r²SCAN gives the (110) surface of YPd2Sb (Fm-3m) a surface energy of 0.95 J/m2.
G0W0 with spin-orbit coupling predicts that Cd2(SO3)(SO4) (Pm, No. 6) has a calculated band gap of 5.65 eV.
r²SCAN gives AcAl3C3 (Pm-3n, No. 223) a calculated least direct gap of 1.09 eV.
r²SCAN gives an oxygen self-interstitial in Ba6Ta2O11 (Cm, No. 8) a binding energy of one added O atom of 0.18 eV, a volume that one added O atom takes up of 19.2 Å³ and a change of the cell's net moment with one O atom added of 0.00 μB.
PBE gives AlP on SiGe3 at −0.5% strain, cation first, with P–Zn pairs (remark: positive if it keeps its carrier in the second material) a valence band offset of 0.809 eV and a conduction band offset of 0.365 eV.
PBE predicts that the (1 1 1) surface of γ-vanadium dihydride has a work function of 4.52 eV.
Experiment gives Ba2Si5N8 (Pmn21) an optical gap of 4.0 eV (approximate, reflection spectra). HSE06 predicts that Ba2Si5N8 (Pmn2_1, No. 31) has a calculated band gap of 4.13 eV.
HSE06 predicts that double perovskite NaBa2IO6 has a calculated least direct gap of 4.45 eV.